Computed values

DFT-r2SCAN run on GaCd2Ag2AsSe6 in Cm, monoclinic finished: calculated band-gap energy = 1.7 eV
HSEsol run on TlMnBr3 in Pnma finished: calculated band-gap energy = 4.2 eV
DFT-r2SCAN run on Al6MgSc in Fm-3m, cubic finished: calculated band-gap energy = 0.0 eV
DFT-r2SCAN run on Ni5Zr3YSb5 in P1, triclinic finished: calculated band-gap energy = 0.6 eV
DD-RSH-CAM with spin-orbit coupling run on HP-bismuth oxide finished: calculated band-gap energy = 2.9 eV [observed: Bi2O3 (δ): band gap 2.75 eV (indirect)]
DFT-HSE06 run on Rh3LaO6 in Cmmm, orthorhombic finished: calculated band-gap energy = 0.0 eV
DFT-HSE06 run on RuBiF6 in R-3, rhombohedral finished: calculated band-gap energy = 2.6 eV
HSE06+D3 run on bismuth telluride (Bi2Te3) in R-3m, rhombohedral finished: calculated band-gap energy = 0.6 eV [observed: band gap 0.13 eV (tetradymite-type, 300 K)]